{"formula": "CaMg3H8", "sg": "Immm", "xc": "PBE+D3(BJ)", "hole conductivity effective mass (directional harmonic mean) [mₑ]": 0.816}
{"formula": "tungsten diselenide", "case": "2D slab", "xc": "WC", "hole conductivity effective mass (directional harmonic mean) [mₑ]": 0.438}
{"formula": "GeBi2Sb2Te7", "sg": "P3m1", "case": "(0001)-plane biaxial strain: +1.5%", "xc": "rev-vdW-DF2", "remark": "doubtful: the gap is so narrow that the bands may be inverted", "hole conductivity effective mass (directional harmonic mean) [mₑ]": 0.069}
{"formula": "Ga4Te2SeS", "sg": "P3m1", "xc": "PBE+D3(BJ)", "remark": "doubtful: the gap is so narrow that the bands may be inverted", "hole conductivity effective mass (directional harmonic mean) [mₑ]": 0.235}
{"formula": "ZrGeSi4N8", "sg": "Pm", "case": "-3.6% equibiaxial strain in (001), other strain components zero", "xc": "GGA-PBE", "remark": "doubtful", "hole conductivity effective mass (directional harmonic mean) [mₑ]": 1.308}
{"formula": "Y9Sc2InN12", "sg": "C2/m", "case": "+3% uniaxial strain along [001]", "xc": "GGA-PBE", "hole conductivity effective mass (directional harmonic mean) [mₑ]": 0.439, "energy difference ΔE with respect to the unstrained lattice [meV/atom]": 11.36, "uniaxial normal stress (compression negative) [GPa]": 8.740}
{"formula": "tantalum pentoxide", "sg": "Cmmm", "case": "uniaxial [100] strain of +3%, laterally clamped", "xc": "GGA-PBE", "hole conductivity effective mass (directional harmonic mean) [mₑ]": 2.337, "energy difference ΔE with respect to the unstrained lattice [meV/atom]": 12.89, "uniaxial normal stress (compression negative) [GPa]": 9.777}
{"formula": "copper diphosphide", "sg": "P21/c", "xc": "r²SCAN", "remark": "doubtful", "hole conductivity effective mass (directional harmonic mean) [mₑ]": 0.414}